Calculated properties

Sr2CaPbO (space group P4/mmm) | PBE+D3(BJ) (remark: doubtful: the cell and its end members may not have kept one structure) | energy of mixing from Sr3PbO and Ca3PbO in the Pm-3m structure: 20.97 meV/atom
SrCa2PbO (space group P4/mmm) | HSE (remark: doubtful: it includes the strain energy of another functional's geometry) | energy of mixing from Sr3PbO and Ca3PbO in the Pm-3m structure: 23.89 meV/atom